Compound & Space group & Case & Method & Remark & Result \\
\hline
VSeClBr & Imm2, no. 44 & in the VSClBr lattice & PBE+D3(BJ) & - & magnetization M 0.26 Bohr magnetons per atom \\
Sc5Al3N8 & P3m1 & - & LDA & - & computed energy band gap 1.30 eV \\
Ba3Ta2VO9 & P-3m1, no. 164 & - & PBE+U & - & length of lattice vector a 5.838 Å; lattice parameter c 7.185 Å \\
alpha-SnO & P4/nmm, no. 129 & - & optB88-vdW & - & isotropic shear modulus μ (Hill approximation) 20.37 GPa; Young's modulus (Voigt–Reuss–Hill average) 51.45 GPa; elastic constant C11 85.03 GPa; elastic constant C12 76.91 GPa; elastic constant C13 14.39 GPa; elastic constant C33 29.37 GPa \\
CsKGe2Br6 & Pm & - & PBEsol & - & me* 0.53 m_0 \\
AlScO3 & P3m1, no. 156 & - & LDA & - & directionally averaged hole effective mass (harmonic mean) 1.117 m_0 \\
Co2NiCu & Pmm2, no. 25 & -3.6% biaxial strain parallel to (001) & r²SCAN & - & mean density of states in a window of roughly ±0.2 eV centred on EF 0.870 states/eV per atom; average vF 3.082 10⁵ m/s; spin polarization near EF -68.99 %; largest local magnetic moment (spin contribution) 1.886 Bohr magnetons; energy relative to the unstrained structure 32.92 meV atom⁻¹; average in-plane normal stress (+ tensile, − compressive) -13.68 GPa \\
HfSnO4 & Cmmm, no. 65 & +2.4% biaxial strain parallel to (001) & PBEsol & - & maximum distance from Sn to its first-shell neighbors 2.125 Å; strain perpendicular to the (001) plane -1.414 % \\
Cd4SSeTe2 & C2/m, no. 12 & - & LDA & - & mean atomic volume 23.6 Å3/atom \\
ZrMoN2 & P-6m2, no. 187 & under uniaxial strain of +0.5% in the [1-100] direction & PBE & - & ⟨ε⊥⟩ -0.159 % \\
NaCd13 & Fm-3c, no. 226 & - & PET-OMat-S (machine-learned potential) & - & bulk modulus B0 37 GPa \\
Sr2TiSnO6 & P4/mbm, no. 127 & - & PBE & - & energy relative to the I4/m ordering -1.963 meV atom⁻¹ \\
WS2 & - & two-dimensional (2D) nanosheet, uniaxial strain of -0.75% in the sheet plane, transverse to the shortest primitive vector & PBE & - & length of lattice vector a 3.204 Å; b-axis length 5.681 Å; nearest-neighbor distance averaged over all atoms 2.427 Å; thickness excluding van der Waals radii 3.496 Å; minimum distance from W to its nearest neighbors 2.404 Å; maximum distance from W to its first-shell neighbors 2.768 Å \\
Hf5ZrC2N4 & P-3m1, no. 164 & - & PBE & - & mean density of states in a window of roughly ±0.4 eV centred on EF 0.268 states/eV per atom \\
Ge2S3Se & - & two-dimensional (2D) nanosheet & PBEsol & doubtful & E_vac − E_VBM 6.01 eV \\
Al3PAs2 & P3m1, no. 156 & - & PBE & - & computed Eg^dir 2.010 eV \\